First-principles data

NaMn₂FeO₆ [P6₃/mcm, #193] | r²SCAN+U (remark: the magnetic order is undecided) | net magnetic moment 0.00 μB per atom
RaSi₃O₇ [P2₁, #4] | HSE06 | net magnetic moment 0.00 μB per atom
Sr₄AgScTe₂O₁₂ [P1̄, #2] | r²SCAN | net magnetic moment 0.00 μB per atom
ScTi₂Ru₄Bi [I4/mmm, #139] | PBEsol | net magnetic moment 0.00 μB per atom
Na₂InGaSe₄ [P2/m, #10] | r²SCAN | net magnetic moment 0.00 μB per atom
Li₇SrCo₁₀Al₁₂ [Amm2, #38] | r²SCAN (remark: the magnetic order is undecided) | net magnetic moment 0.07 μB per atom
ZnAl₂SnAs₄ [I4̄2m, #121] | HSE06 | net magnetic moment 0.00 μB per atom
W2P [P21/m] | r²SCAN | net magnetic moment 0.00 μB per atom
BaSe3S4 [P3] | PBEsol | net magnetic moment 0.00 μB per atom
SD-Li₂PO₂N | r²SCAN | net magnetic moment 0.00 μB per atom
MnZn₂P₂ [P3̄m1, #164] | r²SCAN | net magnetic moment 0.00 μB per atom
KSrY(BO₃)₂ [R3m, #160] | HSE06 | net magnetic moment 0.00 μB per atom
Hg7Te [P-4m2] | r²SCAN+rVV10 | net magnetic moment 0.00 μB per atom
NaSbS₂ [P1, #1] | HSE06 | net magnetic moment 0.00 μB per atom
Ir₃Pt₇Ge₂ [P3m1, #156] | r²SCAN+rVV10 | net magnetic moment 0.00 μB per atom
Rb₃LaIrO₆ [P6₃/mmc, #194] | r²SCAN | net magnetic moment 0.00 μB per atom
Mg₃Ni₄ScTi₈O₂₄ [R3̄, #148] | r²SCAN (remark: the magnetic order is undecided) | net magnetic moment 0.07 μB per atom
Lu₃Pd₄ [I4/mmm, #139] | r²SCAN+rVV10 | net magnetic moment 0.00 μB per atom
ScCoGa₅ [P4/mmm, #123] | r²SCAN | net magnetic moment 0.00 μB per atom
TiSn₃O₈ [P2/c, #13] | r²SCAN+rVV10 | net magnetic moment 0.00 μB per atom
Ti₂Fe₂CoGa [P3̄m1, #164] | r²SCAN | net magnetic moment 0.00 μB per atom
Cs2V3Sn2Sb3 [R-3m] | r²SCAN+rVV10 | net magnetic moment 0.01 μB per atom
PdPt₅ [P4/mmm, #123] | r²SCAN (remark: the magnetic order is undecided) | net magnetic moment 0.23 μB per atom
Rb₉Sc₈O₁₆ [P6̄m2, #187] | r²SCAN+rVV10 | net magnetic moment 0.00 μB per atom